Calculations on the (100) surface of ThOS (P4/nmm) (9.8 Å film) with PET-MAD-S 1.6 (machine-learned potential) yield a surface energy of 1.18 J/m^2.
With AM05, we obtain for the (001) facet of Zintl phase sodium thallide (7.5 Å slab) (remark: doubtful: it includes the strain energy of another functional's geometry) a surface energy of 0.40 J/m^2.
With PBE, we obtain for the (001) facet of Mg3Ru2 (P4132, No. 213) (3.4 Å slab) (remark: doubtful: it includes the strain energy of another functional's geometry) a surface energy of 1.55 J/m^2.
In experiments on Fe (Im-3m), the mean surface energy is 1.95 J/m² (in ultra high vacuum or helium). With PBEsol, we obtain for the (110) facet of bcc iron (17.7 Å slab) a surface energy of 2.92 J/m^2.
Calculations on the (101) facet of alpha-tungsten disilicide (14.8 Å slab) with LDA (remark: doubtful: it includes the strain energy of another functional's geometry) yield a surface energy of 2.49 J/m^2.
With SevenNet-l3i5 (machine-learned potential), we obtain for the (11-20) facet of MnNiAl (P63/mmc, No. 194) (8.3 Å slab) a surface energy of 1.84 J/m^2.
Calculations on the (11-20) facet of Ti2CSn MAX phase (7.9 Å slab) with PBE yield a surface energy of 1.94 J/m^2.
With PET-OMat-S (machine-learned potential), we obtain for the (001) facet of fcc lanthanum (10.3 Å slab) a surface energy of 0.60 J/m^2.